- ordered PdHg₀.₅Cd₀.₅ (I4/mmm, tetragonal): DFT (r2SCAN) formation energy -0.35 eV per atom
- NbMoCo (Fmmm, orthorhombic): linear response in PBEsol electron-phonon coupling λ 0.69
- KPb₂Se₂Br (I4/mmm, tetragonal): optB86b-vdW formation energy -0.94 eV per atom
- ordered K₀.₅Li₀.₅I (P6₃/mmc, hexagonal): r2SCAN+rVV10 formation energy -1.49 eV per atom